Computed values

wurtzite aluminum nitride, Mo_Al center, charge +2, spin 1/2, about Cs symmetry, nucleus: Al with 4 N at 1.86 to 1.94 Å, 3.21 Å from the atom with the most spin, mean of 2 alike | DFT-HSE06 | quadrupole coupling constant C_Q(²⁷Al) 6.97 MHz | asymmetry parameter of the electric-field-gradient (EFG) tensor 0.47 | integrated spin magnetization in the atom's Voronoi volume 0.008 electrons | PAW-sphere s spin population of the atom 0.002 electrons | site-projected net spin of p character (PAW sphere) 0.004 electrons | N_d↑ − N_d↓ in the atom's PAW sphere 0.001 electrons
theta-alumina, Mg_Al–H_i, charge +1, spin 1/2, on the Al site with 6 O at a mean 1.93 Å, about C1 symmetry, nucleus: Al with 4 O at 1.73 to 1.83 Å, 1.83 Å from the atom with the most spin | PBEsol on HSE06 geometries (remark: HSE06, which gave the structure, may spread the hole too far) | quadrupole coupling constant C_Q(²⁷Al) 7.83 MHz | integrated spin magnetization in the atom's Voronoi volume -0.002 electrons
carbon (space group Fd-3m), Al_C–O_C, charge -2, spin 1/2, about C1 symmetry, nucleus: Al with 1 O at 1.64 Å and 4 C at 1.81 to 2.21 Å, part of the defect, 2.5 Å from the atom with the most spin | DD-PBE0 on HSE06 geometries | quadrupole coupling constant C_Q(²⁷Al) -14.2 MHz | integrated spin magnetization in the atom's Voronoi volume 0.008 electrons
cubic yttrium oxide, Al_Y–H_i, charge 0, spin 1/2, on the Y site with 6 O at a mean 2.28 Å, about C1 symmetry, nucleus: Al with 4 O at 1.85 to 1.89 Å, part of the defect, 4.0 Å from the atom with the most spin | DFT-HSE06 (remark: this charge is never the stable one) | quadrupole coupling constant C_Q(²⁷Al) -3.45 MHz | asymmetry parameter of the electric-field-gradient (EFG) tensor 0.24 | integrated spin magnetization in the atom's Voronoi volume 0.000 electrons
alpha-quartz germanium dioxide, Al_Ge–F_O, charge +1, spin 1/2, about C1 symmetry, nucleus: Al with 3 O at 1.68 to 1.82 Å and 1 F at 1.77 Å, part of the defect, 1.82 Å from the atom with the most spin | DFT-HSE06 (remark: HSE06, which gave the structure, may spread the hole too far) | quadrupole coupling constant C_Q(²⁷Al) -18.7 MHz | asymmetry parameter of the electric-field-gradient (EFG) tensor 0.40 | integrated spin magnetization in the atom's Voronoi volume -0.013 electrons | PAW-sphere s spin population of the atom -0.004 electrons | site-projected net spin of p character (PAW sphere) -0.008 electrons | N_d↑ − N_d↓ in the atom's PAW sphere -0.003 electrons
cubic indium oxide, Al_In–Zn_In, charge 0, spin 1/2, on the In site with 6 O at a mean 2.18 Å and the In site with 6 O at a mean 2.19 Å, about C1 symmetry, nucleus: Al with 6 O at 1.91 to 2.02 Å, part of the defect, 1.99 Å from the atom with the most spin | PBEsol on HSE06 geometries (remark: a lower, rearranged state exists) | quadrupole coupling constant C_Q(²⁷Al) 4.41 MHz | integrated spin magnetization in the atom's Voronoi volume -0.007 electrons